Calculated properties

When the reaction Bi (second layer) + Si (top layer) → Bi (top layer) + Si (second layer) (direct exchange between the top two layers; the two bonded atoms swap places directly, with no adatom or vacancy to help) on clean Si(001)-2×1 at an in-plane strain of +3.0% (A = 2.51 nm² per surface cell) is calculated with r2SCAN+rVV10 (remark: not checked against measurements; a bare dimer is flat rather than buckled in some state; its electronic state is in doubt; on this stretched face a flat dimer may be lower), the reaction energy is -1.37 eV.
We ran RPBE//r2SCAN+rVV10 on the reaction O-H* + ZnEt2 → O-ZnEt* + C2H6 (first ligand exchange) on hydroxylated monoclinic ZrO2(-111) surface bearing 4.5 bridging OH per nm² (in-plane supercell area of 1.33 nm²) (remark: not checked against measurements) and found that its reaction energy (from the separated reactants to the separated products) is -0.57 eV, its reaction energy (from the separated reactants to the separated products, at the best site found) is -0.67 eV, its reaction energy (from the separated reactants to the adsorbed products, before desorption) is -0.41 eV and its desorption energy of the gaseous product is -0.17 eV.
We ran RPBE//rev-vdW-DF2 on the reaction CH3CH2OH* → CH3CH2O* + H* on Ru(0001) precovered with 1.3 dmbd per nm² (1.59 nm² cell, dmbd: 2,3-dimethylbutadiene) (remark: not checked against measurements) and found that its reaction energy (each species adsorbed separately) is -0.49 eV.
When the reaction HCHO* → HCO* + H* on Mo(110) precovered with 12.5 CO per nm² (1.12 nm² cell) is calculated with r2SCAN+rVV10//rev-vdW-DF2 (remark: not checked against measurements), the reaction energy (each species adsorbed separately) is -0.58 eV.
We ran r2SCAN+rVV10//rev-vdW-DF2 on the reaction Al(CH3CH(CH2)CH3)(acac)* → Al(acac)* + CH3CH(CH2)CH3* on Al-terminated Ni2Al3(10-11) (acac: acetylacetonate) (remark: this method puts whole depositions too far uphill) and found that its reaction energy (each species adsorbed separately) is 0.50 eV.
We ran rev-vdW-DF2//r2SCAN+rVV10 on the etch step (*N)2(*NH)GaBr → the surface without it + GaBr(g) (GaBr leaving; once the site has reacted with 1 HBr) on clean GaN(10-10) (simulation cell of 0.99 nm²) (remark: not checked against measurements) and found that its reaction energy (to the separated products) is 5.95 eV and its desorption energy of the gaseous product is 2.79 eV.
We ran optB88-vdW//rev-vdW-DF2 on the reaction SiCl2CH3* → CH3* + SiCl2* on Si/Ti-terminated Ti5Si3(0001) (remark: not checked against measurements; the program warned about an electronic state) and found that its reaction energy (each species adsorbed separately) is -0.51 eV.
We ran optB88-vdW//rev-vdW-DF2 on Mo(PF3)2* → Mo(PF3)* + PF3* on the Mo/Si-terminated tetragonal MoSi2(110) surface (remark: this method puts whole depositions too far uphill; a ligand is bound by another atom than usual) and found that its reaction energy (each species adsorbed separately) is -0.21 eV.
When the decomposition of chemisorbed or physisorbed CHNHC to surface-bound CHNC and H on Co/Si-terminated CoSi2(110) is calculated with RPBE//rev-vdW-DF2 (remark: not checked against measurements), the reaction energy (each species adsorbed separately) is 0.30 eV.
We ran optB88-vdW//rev-vdW-DF2 on the reaction HfH(NH2)(Cp)* → HfH(Cp)* + NH2* on Hf/N-terminated HfN(100) (remark: this method puts whole depositions too far uphill) and found that its reaction energy (each species adsorbed separately) is 0.91 eV.
We ran optB88-vdW//rev-vdW-DF2 on cyclo[C(CH2)CHCCHCH]* → cyclo[C(CH2)CCCHCH]* + H* on the Al-terminated D0_23-ZrAl3(110) surface (remark: not checked against measurements) and found that its reaction energy (each species adsorbed separately) is -0.17 eV.
We ran RPBE//rev-vdW-DF2 on the decomposition of surface-bound PH2 to surface-bound PH and hydrogen adatom on Rh(100) (remark: not checked against measurements) and found that its reaction energy (each species adsorbed separately) is -1.34 eV.
We ran rev-vdW-DF2 on the surface reaction NH3* → NH2* + H* over Ir(111) at a Me-amd coverage of 2.5 per nm² (1.61 nm² cell, Me-amd: N,N'-dimethylacetamidinate) (remark: not checked against measurements) and found that its reaction energy (each species adsorbed separately) is 0.17 eV.
We ran RPBE//rev-vdW-DF2 on the reaction Al(CH3)2(Cp)* → Al(CH3)2* + (Cp)* on Al-terminated NiAl(100) (remark: this method puts whole depositions too far uphill; an adsorbate's ring lies on the surface, and has nearly left its metal) and found that its reaction energy (each species adsorbed separately) is -0.81 eV.
When the surface reaction Hf(CH3)2* → Hf(CH3)* + CH3* on the Si termination of HfSi(210) indexed with b < c < a is calculated with rev-vdW-DF2 (remark: this method puts whole depositions too far uphill), the reaction energy (each species adsorbed separately) is 0.99 eV.
When the splitting of surface-bound SiH2Cl2 into surface-bound SiH2Cl and one chlorine adatom on the Si termination of C54-TiSi2(111) precovered with CH3CH(CH3)O at an areal density of 4.4 nm⁻² (in-plane cell area 1.36 nm²) is calculated with RPBE//rev-vdW-DF2 (remark: not checked against measurements; the surface itself rearranges; the layer rearranges into a lower form than its reference; an adsorbed state may be short-lived; the layer rearranges into a higher form than its reference, and a lower one may exist; the layer has a lower arrangement that the search missed; the search may have missed a lower arrangement of the layer), the reaction energy (each species adsorbed separately) is 1.97 eV.